Crystal, Case, Theory, Remark, Theoretical mean position of the second-lowest majority-spin Re d level in the band gap above the VBM [eV], Theoretical bottom of the second-lowest majority-spin Re d level in the gap (above the valence band edge) [eV], Theoretical top of the second-lowest majority-spin Re d level in the gap (above the valence band edge) [eV], Percentage occupation of the second-lowest majority-spin Re d-derived level in the band gap [%], Share on Re of the second-lowest majority-spin Re d level in the gap [%]
"Re-doped ZnO (P63mc, 2.78% of Zn sites substituted, 1.2×10²¹ cm⁻³)", "neutral-dopant supercell, cell held at the pristine r2SCAN lattice, point symmetry 1 at the site, spin-orbit coupling omitted", HSE06 on r2SCAN geometries, "not checked against measurements; another form is close in energy, and other methods may prefer it", 1.40, 1.18, 1.71, 100, 56